[SevenNet-0 (machine-learned potential)] CdLaLuSiO6 (R3): polycrystalline shear modulus in the Voigt-Reuss-Hill approximation = 53.99 GPa, isotropic Young's modulus in the Voigt–Reuss–Hill (VRH) scheme = 144.4 GPa, elastic constant C11 = 250.2 GPa, elastic constant C12 = 132.2 GPa, elastic constant C13 = 84.47 GPa, elastic constant C33 = 234.6 GPa
[HSE06] Cu2CdCl4 (P-42m), constrained to the Cu2ZnCl4 lattice: calculated E_g^dir = 2.612 eV
[MACE-MPA-0 (machine-learned potential)] VZr2TiN4 (Cmmm): min. optical phonon freq. at Γ (imag. as negative) = -73.54 1/cm
[PET-OMat-S (machine-learned potential)] Co2HfV (P4/mmm): max. Γ phonon freq. (computed cell) = 223.4 1/cm, mixing enthalpy with respect to Pm-3m CoV and Pm-3m CoHf = 73.91 meV per atom
[PBEsol] Ba2SrIn2As2P2 (Cm): B_0 = 42 GPa
[LDA] BaAlInO4 (P63): average electron effective mass = 0.40 mₑ
[r2SCAN] RuNi2Al2Ge (I4/mmm): density ρ = 7.730 g cm⁻³, mean distance to the closest neighbouring atom = 2.513 Å, cell parameter a = 4.182 Å, unit cell dimension c = 16.95 Å, mean nearest-neighbour (NN) distance of aluminum for a coordination number of 14 = 2.685 Å, mean nearest-neighbour (NN) distance of germanium for a coordination number of 14 = 2.702 Å
[r2SCAN+D3(BJ)] HfTeSe (C2/m), +1.5% biaxial strain in the (100) plane (remark: without LO-TO splitting): highest phonon wavenumber at q = 0 (without LO–TO splitting) = 200 1/cm
[LDA] Pd3Hg (I4/mmm): DOS within ~0.2 eV of E_F = 0.844 states/eV per atom, average band velocity magnitude at E_F = 3.271 10⁵ m/s
[BEEF-vdW] WHf2S2Se4 (C2): E_f = -1.0 eV per atom
[PET-MAD-S 1.6 (machine-learned potential)] Ti3MoIr2 (Cmmm): E_f = -0.8 eV per atom
[HSE06] Nb7Au (P4/mmm): calculated band gap = 0.0 eV